First-principles data

Calculations on the Au–F complex (Au_Si–F_i) in diamond cubic elemental silicon (space group Fd-3m, cubic) (0 charge state, spin-1, near-Cs symmetry) with PBEsol on HSE06 geometries (remark: the ground state is unsure) yield a total spin population on the Au atoms of 0.22 electrons, a total spin population on the F atoms of 0.02 electrons and a total spin population on the Si atoms of 1.77 electrons.
With r2SCAN on HSE06 geometries, we obtain for Au on the Si site in β-trisilicon tetranitride (space group P63/m, hexagonal) (0 charge state, S = 1/2, symmetry close to C1) (remark: the ground state is unsure) a total spin population on the Au atoms of 0.28 electrons, a total spin population on the N atoms of 0.68 electrons and a total spin population on the Si atoms of 0.03 electrons.